Q: What does r2SCAN give for an extra In atom in amorphous SiO2 (charge 0, mean over cells' lowest sites) (remark: this method missed its lab check; a learned potential made the glass)?
A: The nearest-neighbour distance from In is 3.06 angstrom.

Q: What does scalar-relativistic LDA give for the isolated neutral Ag–I diatomic system (lowest-energy state found, with respect to the isolated atoms) (remark: not checked against measurements)?
A: The pair interaction energy at an interatomic distance of 0.35 Å is 9197.3 eV, the pair interaction energy at an interatomic distance of 0.4 Å is 6386.8 eV, the pair interaction energy at an interatomic distance of 0.45 Å is 4632.2 eV, the pair interaction energy at an interatomic distance of 0.5 Å is 3440.3 eV, the pair interaction energy at an interatomic distance of 0.6 Å is 1948.6 eV and the pair interaction energy at an interatomic distance of 0.7 Å is 1128.5 eV.

Q: What does HSE06 on r²SCAN geometries give for a Ga atom (bonded to 6 O; to 5 O without the defect; 2.40 Å from the defect) at interstitial H (charge -1; as a hydroxyl; nearest metals Ga at 2.4 Å, Ga at 2.4 Å, Ga at 2.8 Å, Ga at 3.2 Å and Ga at 3.4 Å) in Ga₂O₃ (amorphous) (remark: such values missed their lab check; a learned potential made the glass; metals trap two of the electrons, and in HSE06 such forms are almost never as stable as charge +1; includes a lasting rearrangement of the glass)?
A: The ⁷¹Ga NMR quadrupolar coupling parameter C_Q is -14.6 MHz.

Task: estimate the rev-vdW-DF2//r²SCAN+rVV10 result for the reaction Mo(PhEt)2 → C16H19Mo* + H* (by C-H scission; Mo(PhEt)2 = bis(ethylbenzene)molybdenum) at a full inhibitor layer of butanethiol (bound by BuSH → C4H9S* + ½ H2; 5.9 per nm²), less one molecule per cell, on bare Mo(110) (1.54 nm² cell) (remark: not checked against measurements; an unconfirmed saddle).
Answer: activation barrier relative to the adsorbed state 1.99 eV

Q: What does PBEsol on rescaled r²SCAN geometries (VASP) give for interstitial helium at a coherent (111) twin boundary in elemental silicon in Fd3̄m (charge state 0) (remark: not checked against measurements)?
A: The segregation energy at the lowest-energy site in the fault (negative = bound) is -0.300 eV.

Q: What does r2SCAN give for a Ga atom (bonded to 5 O; to 4 O without the defect; 2.24 Å from the defect) at an O vacancy holding one H (charge +1; as H on metal; the missing O was bonded to 3 Ga; nearest metals Ga at 1.7 Å, Ga at 2.0 Å, Ga at 2.2 Å, Ga at 3.5 Å and Ga at 3.5 Å) in amorphous In-Ga-Zn oxide (In:Ga:Zn = 1:3:2) (remark: such values missed their lab check; a learned potential made the glass)?
A: The ⁷¹Ga NMR quadrupolar coupling parameter C_Q is -22.8 MHz and the asymmetry parameter η of the electric field gradient tensor is 0.62.

Task: estimate the HSE06 at r²SCAN's lattice result for the F_O defect in indium gallium zinc oxide in P2/m (Ga and Zn ordered in rows, charge +1, Cs symmetry, atom: the defect's F, with 1 Zn and 3 In as neighbours).
Answer: ωE (stiffest axis, all other atoms clamped) 338 cm^-1

Q: What does RPBE + harmonic transition-state theory on rescaled rev-vdW-DF2 geometries and vibrations give for migration of the F atom deeper into C54-type TiSi₂ at its Si-terminated (111) surface (axes a < b < c, the most weakly bound atom of an adsorbed layer of 10.3 F atoms/nm² (7 per cell), with the others left on the surface, from its most stable site up to 2.15 Å deep to that 2.15 to 4.3 Å deep) (remark: not checked against measurements; the clean surface is partly reconstructed; the layer reconstructs the surface, and other reconstructions may be lower; the saddle leads to a state with a displaced host atom)?
A: The base-10 logarithm of the rate constant in s⁻¹ at 200 °C is 9.4, the base-10 logarithm of the rate constant in s⁻¹ at 300 °C is 10.0 and the base-10 logarithm of the rate constant in s⁻¹ at 400 °C is 10.5.

Task: estimate the ωB97X-D3(BJ) result for gaseous Si(NEtMe)(OMe)2⁺ (singlet, cation of: (ethylmethylamido)dimethoxosilicon).
Answer: zero-point vibrational energy 5.445 eV

Task: estimate the HSE06 result for the V_Ga defect in gallium monophosphide (minimum-energy configuration at every charge state) (remark: not checked against measurements).
Answer: elastic dipole P at charge -3, Fermi level at the valence band maximum, with Pij = P δij (positive for expansion of the host) -6.4 eV

Task: estimate the r2SCAN result for an O atom (bonded to 4 In; 2.48 Å from the defect) at an O vacancy (charge +2; the missing O was bonded to 4 In; nearest metals In at 1.8 Å, In at 2.2 Å, In at 2.2 Å, In at 2.8 Å and In at 3.6 Å) in a-InGaZnO (In:Ga:Zn = 5:1:6) (remark: not checked against measurements; a learned potential made the glass; includes a lasting rearrangement of the glass; without the cell's charged background, about 0.2 eV higher per unit of positive charge; with the core hole its sign may differ).
Answer: initial-state O 1s core-level shift (CLS) from the mean O binding energy in the defect-free film 0.34 eV and O 1s binding energy shift without final-state effects, relative to the same atom in the absence of the defect 0.26 eV

Q: What does optB88-vdW//r²SCAN+rVV10 give for (cyclopentadienyl)trimethoxohafnium adsorbed on a full inhibitor layer of bis(dimethylamino)dimethylsilane (bound by SiMe2(NMe2)2 + H* → SiC4H12N* + C2H7N; 2.1 per nm²), less one molecule per cell, on amorphous SiO2 with 4.1 OH per nm² (1.45 nm² cell) (remark: not checked against measurements; one patch of a glass that a learned potential made; the reference layer relaxed to a lower form; the slab has a lower form)?
A: The E_ads of the molecule (negative = bound) is -1.15 eV.

Q: What does RPBE give for a lone Rh ad-atom on Cu(111) (remark: the same calculation in r2SCAN+rVV10 missed its lab check on metal adatoms; functionals disagree on its spin)?
A: The adatom adsorption energy, E_ads = E(slab+atom) − E(slab) − E(atom) is -2.979 eV.

Q: What does ωB97M-V//r²SCAN+rVV10 give for the etch reaction 1/2 Al2O3(s) + 3 HCl(g) + pyridine(g) → AlCl3(py)(g) + 1.5 H2O(g) (py = pyridine) of bulk Al₂O₃ crystal in R-3c (remark: only r2SCAN+rVV10 has a lab check's verdict)?
A: The net reaction energy per atom removed is -0.21 eV.

Q: What does r²SCAN+rVV10 give for wurtzite AlN alloyed with Zn at 2.08% of the metal sites and O at 2.08% of the non-metal sites (stress-free, single Al₄₇ZnN₄₇O special quasirandom structure, lowest-barrier path found without constraints for polarization reversal in 48 formula units) (remark: not checked against measurements)?
A: The energy barrier for polarization reversal is 91.9 meV per formula unit.

Task: estimate the HSE06 (partly with r²SCAN force constants) + T-matrix and Boltzmann transport result for Zn on Si's site in zinc-blende GeSi in F-43m (ordered model, charge -2, no free-carrier scattering, 1e20 defects/cm³, 300 K, relaxation-time approximation) (remark: the same calculation in r2SCAN missed its lab check on dopants that give free carriers; the real, disordered material conducts heat much less well).
Answer: frequency below which phonons carry 50% of the heat 1.5 THz and phonon mean free path Λ corresponding to a normalized cumulative thermal conductivity of 50% 880 nm

Q: What does HSE06 give for the Al_Ti defect in tetragonal barium metatitanate (μi = μi(pure element) for every species) (remark: the perfect host is probably unstable at 0 K; a hybrid suits this metal reservoir poorly; not checked against measurements)?
A: The ΔHf (EF = E_VBM + Eg/2) is 2.49 eV, the most stable charge state with the Fermi level at midgap is -1 e, the energy of formation for net charge +1 with the electron chemical potential at the VBM is 2.79 eV and the energy of formation for net charge -1 with the electron chemical potential at the VBM is 4.17 eV.

Task: estimate the PBEsol result for tetragonal P42/nmc ZrO₂ with Sr substituting 3.12% of the cation sites and charge-compensating vacancies on 1.56% of the O sites (film constrained in plane to the (111) net of the polar phase, biaxially strained by +3%, own lowest-energy orientation, alloy modeled by one Zr₃₁SrO₆₃ SQS) (remark: the same calculation in r2SCAN+rVV10 missed its lab check; the tetragonal cell is distorted, and is tetragonal only on average).
Answer: total energy difference with respect to the Pca2_1 ferroelectric film -10.1 meV per formula unit

Task: estimate the PBE0-D3(BJ)//ωB97X-D3(BJ) result for the gas-phase EI fragmentation SiOBr₂ + e⁻ → [SiOBr]⁺ + Br + 2e⁻ (remark: not checked against measurements).
Answer: thermodynamic energy threshold E_thr at 0 K 12.70 eV

Task: estimate the PBEsol ΔSCF on r²SCAN geometries result for Al on Zn's site next to a vacancy of Zn in wurtzite ZnO in P63mc (charge -1, atom: Al with 4 O at 1.73 to 1.80 Å, part of the defect) (remark: such values missed their lab check, which had only other elements).
Answer: Al 2p BE shift referenced to the aluminum-on-zinc defect with charge +1 -0.99 eV

Task: estimate the HSE06 result for one added water molecule (whole or as two hydroxyls) in amorphous In-Ga oxide (In:Ga = 2:1) (at a site beside a void where it rests at charge 0 as two hydroxyls, with O bonded to Ga at 1.91 Å, In at 2.25 Å, and O bonded to In at 2.09 Å, In at 2.13 Å) (remark: a learned potential made the glass; not checked against measurements, and a related check on crystals missed; one site in one model).
Answer: energy difference ΔE (two hydroxyls minus intact molecule) -0.74 eV

Task: estimate the harmonic transition-state theory on RPBE//rev-vdW-DF2 result for the reaction Rh(acac)(CO)2* → Rh(CH3C(O)CHC(CH2)O)(CO)2* + H* on Rh(111) precovered with 5.1 H per nm² (1.57 nm² cell, acac: acetylacetonate) (remark: may be too fast, as any rise to the separated fragments isn't counted).
Answer: log10(k1/s⁻¹), forward step, T = 200 °C 7.2, log10(k1/s⁻¹), forward step, T = 300 °C 8.0, log10(k1/s⁻¹), forward step, T = 400 °C 8.7 and log10 of the unblocked reaction probability per gas-surface encounter at 300 °C (no blocking by the layer) -5.2

Q: What does r²SCAN + a Boltzmann size-effect model give for half-Heusler MgNiBi (J ⟂ [110] within the (001) surface plane, single crystal, Fuchs-Sondheimer-type diffuse surfaces with p = 0) (remark: not checked against measurements; its bulk resistivity comes from a calculation that missed its lab check)?
A: The film resistivity ρ at t = 5 nm, T = 295 K is 20.6 micro-ohm cm, the film resistivity ρ at t = 10 nm, T = 295 K is 15.6 micro-ohm cm and the film resistivity ρ at t = 20 nm, T = 295 K is 12.7 micro-ohm cm.

Q: What does transition-state theory on optB88-vdW//r²SCAN+rVV10 give for the reaction Hf(NMe2)4 → C8H23HfN4* + H* (by C-H scission; Hf(NMe2)4 = tetrakis(dimethylamido)hafnium) at a full inhibitor layer of CF3COOH (bound by CF3COOH → C2OF3* + O* + ½ H2; 3.4 per nm²), less one molecule per cell, on W(110) (clean surface) (A = 1.48 nm², P = 10 Pa) (remark: not checked against measurements; the adsorbed precursor is ionized, so this holds only at about one per cell; with estimated vibrations)?
A: The Arrhenius activation energy for reaction from the adsorbed state (250 °C) is 0.06 eV and the log10 of the rate constant from the adsorbed state in s⁻¹ at 250 °C is 7.9.